Calculated properties

PdNi2 (I4/mmm), (101) surface, 7.7 Å film; DFT (LDA); net magnetic moment μ 0.6 μB/atom
CoSiV, (110)-oriented film, ~12 Å thick, indexed on the ordered crystal's axes, outermost Si replaced by Ga; DFT (PBE); net magnetic moment μ 0.2 μB/atom